DFT results

With r²SCAN+rVV10 with HSE06 band edges, we obtain for Pm-3m NiAl(110) on P213 ZrOS(110) (remark: this method failed a lab check: a barrier's change between two metals on one substrate) an electron barrier height of 0.94 eV and a hole barrier height of 2.54 eV. Calculations on Y5Sn3/ZnO(000-1) with r²SCAN yield an interface energy E_int of -4.52 J/m2. With r²SCAN+rVV10, we obtain for Pt(100) [Fm-3m]/WO3(001) [P4/nmm] a minimum distance across the interface d_min of 2.01 Å and an interface dipole of -0.82 eV. Calculations on the HoS(100) [Fm-3m]/CdO(100) [Fm-3m] interface with r²SCAN+rVV10 with HSE06 band edges (remark: this method failed a lab check: a barrier's change between two metals on one substrate; 4f levels left out) yield an electron barrier height of -1.40 eV and a hole barrier height of 2.28 eV.